DFT results

a shorted capacitor of polar (Pca21) Hf0.5Zr0.5O2 (001) between Mo(110) electrodes (8 cation planes thick, ordered alloy, bcc Mo strained to fit the film, abrupt single-domain model, polarization counted from cubic fluorite, polarized from bottom to top, with one O vacancy between cation planes 6 and 7 from the bottom, on a site that is threefold in the bulk, one per 79 Å², neutral cell, planes counted from the interface that the polarization points away from) was studied in r2SCAN+rVV10 (remark: not checked against measurements), where its mean cation Bader charge in cation plane 7 equals 2.62 e and its mean cation Bader charge in cation plane 8 equals 2.26 e. a short-circuited SrRuO<sub>3</sub>/PbTiO<sub>3</sub>/SrRuO<sub>3</sub> (001) capacitor with a tetragonal P4mm film and SrO-terminated electrodes (21 cation planes thick, ending in TiO2, cubic perovskite SrRuO3 strained to fit the film, abrupt single-domain model, planes counted from the interface that the polarization points away from) was studied in r2SCAN+rVV10 (remark: not checked against measurements), where its mean cation Bader charge in cation plane 7 equals 2.32 e, its mean cation Bader charge in cation plane 8 equals 1.44 e, its mean cation Bader charge in cation plane 9 equals 2.32 e, its mean cation Bader charge in cation plane 10 equals 1.44 e, its mean cation Bader charge in cation plane 11 equals 2.32 e and its mean cation Bader charge in cation plane 12 equals 1.44 e.